## α-cristobalite SiO2(101) with 4.9 single silanols per nm², band of the torsion of OH bonded to Si (one mode per cell) at the reacting site after the step Ge-O-H* + Hf(NMe2)4 → Ge-O-Hf(NMe2)3* + HNMe2 (earlier: GeCl4 binds at O-H and loses Cl as HCl, then H2O replaces the grafted group's Cl with OH, releasing HCl (three times)), 1.6 nm² cell
PBEsol results
remark: such values missed their lab check in r2SCAN+rVV10; the product may have lower forms
harmonic wavenumber: 903 cm-1